Computed values

| Formula | Case | Functional | Remark | ⁶⁷Zn NQCC (C_Q) [MHz] |
|---|---|---|---|---|
| amorphous InGaZnO4 of low density (4.75 g/cm³) | Zn atom (bonded to 4 O; 3.88 Å from the defect) at an O vacancy holding two H (charge 0; as two H on metals; the missing O was bonded to 1 Ga and 2 Zn; nearest metals Ga at 1.8 Å, Zn at 2.0 Å, Zn at 2.8 Å, In at 2.9 Å and Ga at 3.7 Å) | LAK on r²SCAN geometries | such values missed their lab check; a learned potential made the glass | -18.8 |